Compound & System & Theory & Shortest Mn-Ir distance from the solute [Å] & Bader charge of the Mn solute [e] & Hirshfeld magnetic moment of the Mn solute [μB] & Voronoi volume of the Mn solute [Å³] \\
\hline
Mn solute at the Σ7(321)[$\bar{1}$11] STGB of fcc Ir & most stable site, one solute atom per 0.83 nm² & DFT-r2SCAN & 2.71 & 1.01 & 3.52 & 14.3 \\